DFT results

| Crystal | System | Functional | Remark | Decadic logarithm of the rate coefficient in s⁻¹ for reaction out of the adsorbed state at 250 °C |
|---|---|---|---|---|
| amorphous Si3N4 with 4.3 NH2 and 4.3 NH per nm² | reaction CoCp(CO)2 → CoC7H5O2* (in which the surface's Si-N bond parts; CoCp(CO)2 = dicarbonyl(cyclopentadienyl)cobalt), 1.16 nm² cell, gas at 10 Pa | transition-state theory on ωB97M-V//r2SCAN+rVV10 | r2SCAN+rVV10 missed its lab check on sticking probabilities; its edge-sharing tetrahedra may be unusually reactive; one patch of a glass that a learned potential made; the slab has a lower form; with estimated vibrations | -5.9 |